BeZnSe2 (Pna21), at 6 GPa by DFT (r2SCAN) -> distance from beryllium to the furthest atom in its first coordination sphere 2.195 Å, volume strain ε_V -6.958 %
BaCaBeSb2 (Cmc21), at 0.5 GPa by DFT (r2SCAN) -> distance from beryllium to the furthest atom in its first coordination sphere 2.688 Å, volume strain ε_V -1.213 %
BeZnTe2 (Pmn21) by DFT (r2SCAN) -> distance from beryllium to the furthest atom in its first coordination sphere 2.494 Å
Be4Si3CN8 (C2), -1.2% uniaxial strain along [001] by DFT (r2SCAN) -> distance from beryllium to the furthest atom in its first coordination sphere 1.888 Å, mean transverse normal strain 0.247 %